Pt$_{2}$CoAl$_{3}$ in P4/mmm, #123, +0.75% strain applied along the [110] axis by HSE06 hybrid DFT → calculated bandgap energy 0.00 eV
La$_{3}$Ni$_{2}$Au$_{2}$ in C2/m, #12 by PET-OMat-S (machine-learned potential) → average volume per atom 24.1 Å3/atom